rhombohedral ScNaS2 (space group R-3m, rhombohedral); r²SCAN; energy of the chalcopyrite polymorph relative to this structure 239 meV per atom
O3-NaScO2 (space group R-3m), type: chalcopyrite; revTPSS; energy of the chalcopyrite polymorph relative to this structure 202 meV per atom
rhombohedral ScRbS2 (space group R-3m, rhombohedral); r²SCAN; energy of the chalcopyrite polymorph relative to this structure 144 meV per atom